First-principles data

- MnGaGe (space group No. 129): PBEsol+DMFT largest lasting moment of a d shell in the paramagnet 2.447 μB, largest instantaneous moment of a d shell 2.926 μB
- Sc2Mn3Al (space group No. 166): PBEsol+DMFT largest lasting moment of a d shell in the paramagnet 0.569 μB, largest instantaneous moment of a d shell 2.124 μB, mass enhancement of the quasiparticles 1.427
- W6PdIr (space group No. 200): PBEsol+DMFT largest lasting moment of a d shell in the paramagnet 0.039 μB, largest instantaneous moment of a d shell 0.887 μB, mass enhancement of the quasiparticles 1.005
- Fe3PtNi4 (space group No. 139), neutral Fe vacancy (V_{Fe}) (next to 4 Fe and 8 Ni), 32 atoms per supercell: PBEsol+DMFT largest lasting moment of a d shell in the paramagnet 2.645 μB, largest instantaneous moment of a d shell 2.830 μB
- MnFe3B4 (space group No. 25): PBEsol+DMFT largest lasting moment of a d shell in the paramagnet 1.055 μB, largest instantaneous moment of a d shell 2.127 μB
- CoCN2 (space group No. 194), neutral C vacancy (V_{C}), 32 atoms per supercell: PBEsol+DMFT largest lasting moment of a d shell in the paramagnet 0.303 μB, largest instantaneous moment of a d shell 1.440 μB
- LaNiO3 (space group No. 167), Hf on the La site (Hf_{La}), site fraction 1/8: PBEsol+DMFT (remark: doubtful: the result may owe much to the strain of another method's geometry) largest lasting moment of a d shell in the paramagnet 1.516 μB, largest instantaneous moment of a d shell 1.702 μB
- Ni2Ge3O8 (space group No. 12), (100) slab, 14.1 Å thick layer: PBEsol+DMFT largest lasting moment of a d shell in the paramagnet 1.897 μB, largest instantaneous moment of a d shell 1.929 μB
- V2Pt2SSe7 (space group Pm), Te substituting for Se (site 2 of 7), 1 in 14: PBEsol+DMFT largest lasting moment of a d shell in the paramagnet 1.100 μB, largest instantaneous moment of a d shell 2.020 μB
- Mn4N3 (space group No. 139): PBEsol+DMFT largest lasting moment of a d shell in the paramagnet 4.048 μB, largest instantaneous moment of a d shell 4.176 μB
- ordered V2Ge0.5Si0.5N (space group No. 187), Ga on the Ge site (Ga_{Ge}), site fraction 1/4: PBEsol+DMFT largest lasting moment of a d shell in the paramagnet 0.302 μB, largest instantaneous moment of a d shell 1.852 μB
- CoCuInSb (space group No. 31): PBEsol+DMFT largest lasting moment of a d shell in the paramagnet 0.300 μB, largest instantaneous moment of a d shell 1.407 μB, mass enhancement of the quasiparticles 1.457
- K2NaCrH6 (space group Fm-3m), neutral Cr interstitial, 30-atom cell: PBEsol+DMFT largest lasting moment of a d shell in the paramagnet 4.411 μB, largest instantaneous moment of a d shell 4.477 μB
- NiV2O6 (space group No. 15), (001) slab, 10.6 Å thick layer: PBEsol+DMFT largest lasting moment of a d shell in the paramagnet 1.868 μB, largest instantaneous moment of a d shell 1.914 μB
- CsCl-type CoSi, W on the Co site (W_{Co}), 6.25% W substitution: PBEsol+DMFT largest lasting moment of a d shell in the paramagnet 0.401 μB, largest instantaneous moment of a d shell 1.339 μB
- wurtz-kesterite Li2CoSnS4: PBEsol+DMFT largest lasting moment of a d shell in the paramagnet 2.810 μB, largest instantaneous moment of a d shell 2.853 μB
- Mn15FeAl16 (space group No. 225): PBEsol+DMFT largest lasting moment of a d shell in the paramagnet 2.380 μB, largest instantaneous moment of a d shell 2.816 μB
- TaMnPt2 (space group No. 123), neutral Mn vacancy (V_{Mn}), 32 atoms per supercell: PBEsol+DMFT largest lasting moment of a d shell in the paramagnet 2.069 μB, largest instantaneous moment of a d shell 2.722 μB
- Heusler TiCo2Al (space group No. 225): PBEsol+DMFT largest lasting moment of a d shell in the paramagnet 0.360 μB, largest instantaneous moment of a d shell 1.582 μB
- VFeNiZn3 (space group No. 139): PBEsol+DMFT largest lasting moment of a d shell in the paramagnet 1.971 μB, largest instantaneous moment of a d shell 2.309 μB
- β-GaS (space group No. 194), Ru on the Ga site (Ru_{Ga}), site fraction 1/16: PBEsol+DMFT largest lasting moment of a d shell in the paramagnet 0.370 μB, largest instantaneous moment of a d shell 1.498 μB
- V3Te2Se4 (space group No. 8): PBEsol+DMFT largest lasting moment of a d shell in the paramagnet 0.568 μB, largest instantaneous moment of a d shell 1.962 μB, mass enhancement of the quasiparticles 1.448
- CuCo2Sn2 (space group Pmma), Al substituting for Sn (6-fold site), 12.5% Al: PBEsol+DMFT largest lasting moment of a d shell in the paramagnet 0.271 μB, largest instantaneous moment of a d shell 1.375 μB
- MnNiCo6B4 (space group Amm2): PBEsol+DMFT largest lasting moment of a d shell in the paramagnet 2.454 μB, largest instantaneous moment of a d shell 2.929 μB
- Hf3RhCo2 (space group No. 65), (010) slab, 13.4 Å thick layer: PBEsol+DMFT largest lasting moment of a d shell in the paramagnet 0.496 μB, largest instantaneous moment of a d shell 1.487 μB, mass enhancement of the quasiparticles 1.418
- Mg5Ni (space group No. 123), (110) slab, 4.4 Å thick layer: PBEsol+DMFT largest lasting moment of a d shell in the paramagnet 0.059 μB, largest instantaneous moment of a d shell 0.836 μB, mass enhancement of the quasiparticles 1.083
- ordered Zr0.5Ti0.5SiO4 (space group No. 8), Hf on the Ti site (Hf_{Ti}), site fraction 1/4: PBEsol+DMFT largest lasting moment of a d shell in the paramagnet 0.043 μB, largest instantaneous moment of a d shell 1.177 μB
- BaNiZnAs2 (space group I-4m2), (100) surface, 6.1 Å film: PBEsol+DMFT largest lasting moment of a d shell in the paramagnet 0.421 μB, largest instantaneous moment of a d shell 1.001 μB, mass enhancement of the quasiparticles 1.560
- LaNiBi (space group F-43m): PBEsol+DMFT largest lasting moment of a d shell in the paramagnet 0.018 μB, largest instantaneous moment of a d shell 0.956 μB
- NbW2MoCo8 (space group No. 115): PBEsol+DMFT largest lasting moment of a d shell in the paramagnet 0.359 μB, largest instantaneous moment of a d shell 1.793 μB
- VIr3In2 (space group P4/mmm), (101) surface, 5.6 Å film: PBEsol+DMFT largest lasting moment of a d shell in the paramagnet 0.185 μB, largest instantaneous moment of a d shell 1.816 μB, mass enhancement of the quasiparticles 1.067
- FeCo2S4 (space group No. 141): PBEsol+DMFT largest lasting moment of a d shell in the paramagnet 1.060 μB, largest instantaneous moment of a d shell 2.080 μB